formula & functional & remark & result \\
\hline
Mo(110) on YF3(001) (β-YF3 structure) & r²SCAN+rVV10 with HSE06 band edges & - & n-SBH 3.69 eV \\
MoSi$_{2}$ (110) (I4/mmm)/YSF (0001) (P6$_{3}$/mmc) interface & r²SCAN+rVV10 with HSE06 band edges & this method failed a lab check: a barrier's change between two metals on one substrate & n-SBH 0.766 eV; p-SBH 2.77 eV \\
Cd (0001) (P6$_{3}$/mmc)/CuPN$_{2}$ (100) (I-42d) interface & r²SCAN+rVV10 with HSE06 band edges & this method failed a lab check: a barrier's change between two metals on one substrate & n-SBH 2.12 eV; p-SBH 1.17 eV \\
Sb (0001) (R-3m)/Sb$_{2}$S$_{3}$ (100) (Pnma) interface & r²SCAN+rVV10 with HSE06 band edges & this method failed a lab check: a barrier's change between two metals on one substrate & n-SBH 0.568 eV; p-SBH 1.22 eV \\
Mo$_{5}$Si$_{3}$ (101) (I4/mcm)/CdP$_{2}$ (010) (Pna2$_{1}$) interface & r²SCAN+rVV10 with HSE06 band edges & this method failed a lab check: a barrier's change between two metals on one substrate & n-SBH 1.29 eV; p-SBH 0.823 eV \\
W (110) deposited on CaZrO$_{3}$ (001) & r²SCAN+rVV10 with HSE06 band edges & - & n-SBH 1.65 eV \\
CoSi$_{2}$ (110) (Fm-3m)/TaRuSb (110) (F-43m) interface & r²SCAN+rVV10 with HSE06 band edges & this method failed a lab check: a barrier's change between two metals on one substrate & n-SBH 0.489 eV; p-SBH 0.758 eV \\
Ta$_{2}$C (0001) (P-3m1)/Ca$_{2}$Al$_{2}$O$_{5}$ (110) (Ima2) interface & r²SCAN+rVV10 with HSE06 band edges & this method failed a lab check: a barrier's change between two metals on one substrate & n-SBH 3.59 eV; p-SBH 1.70 eV \\
Pd (111) deposited on YAlO$_{3}$ (100) & r²SCAN+rVV10 with HSE06 band edges & - & n-SBH 3.87 eV \\
single-layer HfSe$_{2}$ contacted by IrTe$_{2}$ & r²SCAN+rVV10 with HSE06 band edges & this method failed a lab check: a barrier's change between two contacts, against spectra & n-SBH 0.318 eV; p-SBH 0.818 eV \\
PdCu$_{3}$ (111) (Pm-3m)/InSe (0001) (R3m) interface & r²SCAN+rVV10 with HSE06 band edges & this method failed a lab check: a barrier's change between two metals on one substrate & n-SBH -0.0660 eV; p-SBH 1.19 eV \\
V (110) deposited on baddeleyite-type HfO$_{2}$ (001) & r²SCAN+rVV10 with HSE06 band edges & - & n-SBH 1.48 eV \\
Re (0001) (P6$_{3}$/mmc)/Ga$_{2}$O$_{3}$ (0001) (R-3c) interface & r²SCAN+rVV10 with HSE06 band edges & this method failed a lab check: a barrier's change between two metals on one substrate & n-SBH 0.598 eV; p-SBH 4.04 eV \\
Im-3m W(100) on P4/mbm KAlF4(001) & r²SCAN+rVV10 with HSE06 band edges & this method failed a lab check: a barrier's change between two metals on one substrate & n-SBH 5.10 eV; p-SBH 4.60 eV \\
ZrN (100) (Fm-3m)/CaSO$_{4}$ (010) (Cmcm) interface & r²SCAN+rVV10 with HSE06 band edges & this method failed a lab check: a barrier's change between two metals on one substrate & n-SBH 1.71 eV; p-SBH 6.50 eV \\
Pm-3m ZrIr3(110) on Pnma SrTa2O6(100) & r²SCAN+rVV10 with HSE06 band edges & this method failed a lab check: a barrier's change between two metals on one substrate & n-SBH 0.204 eV; p-SBH 4.60 eV \\
I4/mcm W5Si3(101) on Pnna BiTaO4(010) & r²SCAN+rVV10 with HSE06 band edges & this method failed a lab check: a barrier's change between two metals on one substrate & n-SBH 1.44 eV; p-SBH 2.77 eV \\
V$_{3}$Si (110) (Pm-3n)/NdPdBi (110) (F-43m) interface & r²SCAN+rVV10 with HSE06 band edges & this method failed a lab check: a barrier's change between two metals on one substrate; 4f levels left out & n-SBH 0.210 eV; p-SBH 0.00331 eV \\
Ag (111) (Fm-3m)/NaHoS$_{2}$ (0001) (R-3m) interface, coincidence cell 2 & r²SCAN+rVV10 with HSE06 band edges & this method failed a lab check: a barrier's change between two metals on one substrate; 4f levels left out & n-SBH 2.23 eV; p-SBH 0.877 eV \\
NbSe$_{2}$ (0001) (P6$_{3}$/mmc)/RuSb$_{2}$ (010) (Pnnm) interface, coincidence cell 3 & r²SCAN+rVV10 with HSE06 band edges & this method failed a lab check: a barrier's change between two metals on one substrate & n-SBH -0.123 eV; p-SBH 0.645 eV \\
Pb (100) (Fm-3m)/SrN$_{6}$ (113) (Fddd) interface, coincidence cell 2 & r²SCAN+rVV10 with HSE06 band edges & this method failed a lab check: a barrier's change between two metals on one substrate & n-SBH 1.96 eV; p-SBH 2.95 eV \\
P21/m HfTe3(001) on C2/m GaTe(20-1) & r²SCAN+rVV10 with HSE06 band edges & this method failed a lab check: a barrier's change between two metals on one substrate & n-SBH 1.45 eV; p-SBH 0.204 eV \\
Al (100) (Fm-3m)/RuSb$_{2}$ (010) (Pnnm) interface, coincidence cell 4 & r²SCAN+rVV10 with HSE06 band edges & this method failed a lab check: a barrier's change between two metals on one substrate & n-SBH -0.105 eV; p-SBH 0.627 eV \\
TiSi (110) (Pnma)/Bi$_{4}$Si$_{3}$O$_{12}$ (110) (I-43d) interface & r²SCAN+rVV10 with HSE06 band edges & this method failed a lab check: a barrier's change between two metals on one substrate & n-SBH 1.47 eV; p-SBH 3.36 eV \\